Q: What does r2SCAN+rVV10 give for the reaction SiCl4 → SiCl3* + Cl* (dissociative adsorption) on bare TiN film surface, (100) orientation (cell cross-section 1.16 nm² parallel to the surface) (remark: not checked against measurements)?
A: The pre-reaction adsorption energy, negative when bound is -2.17 eV, the reaction energy ΔE, separated reactants → product is -2.45 eV and the reaction energy ΔE, separated reactants → product, at the most favorable site found is -2.69 eV.

Q: What does HSE06 ΔSCF on r2SCAN geometries give for the S_N–B_Al pair in AlN (charge +1, atom: Al with 3 N at 1.85 Å and 1 S at 2.26 Å, 2.3 Å from the defect) (remark: such values missed their lab check, which had only other elements)?
A: The Al 2p core-level binding energy shift from the defect-free crystal is 0.63 eV.